Simulation summary

Task: estimate the PET-MAD-S 1.6 (machine-learned potential) result for Pd2Si4TaV (P4/mmm).
Answer: bulk elastic modulus 168 GPa

Q: What does HSE06+D3(BJ) give for GaI6In (C2)?
A: The bulk elastic modulus is 18 GPa.

Task: estimate the DFT-HSE06 result for AuBiIn (P6_3mc).
Answer: bulk elastic modulus 59 GPa

Task: estimate the DFT-PBEsol result for Ag2Au2BaCa (P-3m1).
Answer: bulk elastic modulus 55 GPa

Q: What does DFT-PBEsol give for AgGa2V (P4/mmm)?
A: The bulk elastic modulus is 128 GPa.

Q: What does HISS give for MnPbRhTi (F-43m)?
A: The bulk elastic modulus is 190 GPa.

Task: estimate the DFT (LDA) result for HgNScZr2 (P4/mmm).
Answer: bulk elastic modulus 157 GPa

Task: estimate the DFT-PBEsol result for RbNaMg2P2 (P4mm).
Answer: bulk elastic modulus 26 GPa